Within r2SCAN with HSE06's shift, amorphous Ge15Te50S35 (remark: a learned potential made the glass) is found to have a refractive index at a wavelength of 1550 nm of 3.528.
Within DFT-r2SCAN, amorphous Co65B18P17 (remark: a learned potential made the glass) is found to have a density of 7.607 g/cm^3, a mean coordination number of 11.2, an average nearest-neighbor bond length of 2.374 Å and an E_form of -0.120 eV atom⁻¹.
Within DFT-r2SCAN, amorphous 57.1HfO2·37ZrO2·5.8Bi2O3 (remark: a learned potential made the glass) is found to have a total dielectric constant (electronic + ionic) of 22.0.
Within r2SCAN+rVV10, amorphous Sn5Ge28Se67 (remark: a learned potential made the glass) is found to have a density of 4.202 g/cm^3, a Young modulus of 14.2 GPa, a mean coordination number of 2.66, an average nearest-neighbor bond length of 2.409 Å and an E_form of -0.214 eV atom⁻¹.
Within DFT-r2SCAN, amorphous 58.2SiO2·23.4Al2O3·18.4La2O3 (remark: a learned potential made the glass) is found to have an E_form of -3.211 eV atom⁻¹.
amorphous Ga11.5As24Te64.5 was studied in r2SCAN+D3 (remark: a learned potential made the glass), where its computed bandgap energy with band tails omitted equals 1.07 eV.
Within r2SCAN+rVV10, amorphous In74Ge13Sn13 oxide (remark: a learned potential made the glass) is found to have a density of 6.621 g/cm^3, a Young modulus of 111 GPa, an average cation coordination number of 5.59, an average nearest-neighbor bond length of 2.109 Å and an E_form of -1.78 eV atom⁻¹.
amorphous 62.1In2O3·27.6SnO2·10.3Al2O3 was studied in r2SCAN with HSE06's shift (remark: a learned potential made the glass), where its refractive index at a wavelength of 633 nm equals 2.086.